Computed values

formula & space group & theory & remark & result \\
\hline
Ra$_{4}$CaCu$_{2}$O$_{6}$(CO$_{3}$) & Amm2, No. 38 & r2SCAN+U & Its Cu is formally divalent, but has no moment here. Opposed spins weren't tried, and may lie lower and have a far wider gap, so this state and its values may be false & number of electrons in occupied 3d states per Cu atom 9.3; DOS-weighted average of E − E$_{VBM}$ over occupied Cu 3d states -3.38 eV; number of electrons in occupied 2p states per C atom 1.4; DOS-weighted average of E − E$_{VBM}$ over occupied C 2p states -7.14 eV; number of electrons in occupied 2p states per O atom 5.2; DOS-weighted average of E − E$_{VBM}$ over occupied O 2p states -2.72 eV \\
La3ZnAlSe7 & P63 & r2SCAN+rVV10 & - & number of electrons in occupied 4p states per Se atom 4.7; DOS-weighted average of E − E$_{VBM}$ over occupied Se 4p states -2.02 eV \\
LaGdH$_{2}$I$_{4}$ & P$\bar{6}$m2, No. 187 & r2SCAN+rVV10 & - & number of electrons in occupied 1s states per H atom 1.2; DOS-weighted average of E − E$_{VBM}$ over occupied H 1s states -2.12 eV; number of electrons in occupied 5p states per I atom 5.2; DOS-weighted average of E − E$_{VBM}$ over occupied I 5p states -1.69 eV \\
Bi$_{2}$SnS$_{4}$ & C2/m, No. 12 & r2SCAN+rVV10 & - & number of electrons in occupied 6s states per Bi atom 2.0; DOS-weighted average of E − E$_{VBM}$ over occupied Bi 6s states -10.75 eV; number of electrons in occupied 6p states per Bi atom 2.2; number of electrons in occupied 5s states per Sn atom 1.9; DOS-weighted average of E − E$_{VBM}$ over occupied Sn 5s states -5.35 eV; number of electrons in occupied 5p states per Sn atom 1.6 \\
LaCu$_{2}$GaSn & P4/nmm, No. 129 & DFT-r2SCAN & - & number of electrons in occupied 5d states per La atom 2.3; mean energy of the filled lanthanum 5d states measured from the Fermi level -2.24 eV; number of electrons in occupied 4f states per La atom 0.2; mean energy of the filled lanthanum 4f states measured from the Fermi level -1.67 eV; number of electrons in occupied 3d states per Cu atom 9.7; mean energy of the filled copper 3d states measured from the Fermi level -3.25 eV \\
Li2AcInS4 & I-42m & DFT-r2SCAN & - & number of electrons in occupied 5s states per In atom 0.9; DOS-weighted average of E − E$_{VBM}$ over occupied In 5s states -6.11 eV; number of electrons in occupied 5p states per In atom 1.6; number of electrons in occupied 6d states per Ac atom 1.7; number of electrons in occupied 5f states per Ac atom 0.5; DOS-weighted average of E − E$_{VBM}$ over occupied Ac 5f states -2.91 eV \\
CaCu3MnRu3O12 & R-3 & r2SCAN+U & - & number of electrons in occupied 2p states per O atom 5.0; mean energy of the filled oxygen 2p states measured from the Fermi level -4.68 eV \\
TlTbS2 & R-3m & r2SCAN+rVV10 & - & number of electrons in occupied 6s states per Tl atom 1.9; DOS-weighted average of E − E$_{VBM}$ over occupied Tl 6s states -4.59 eV; number of electrons in occupied 6p states per Tl atom 0.9; number of electrons in occupied 5d states per Tb atom 1.8; number of electrons in occupied 3p states per S atom 4.7; DOS-weighted average of E − E$_{VBM}$ over occupied S 3p states -2.60 eV \\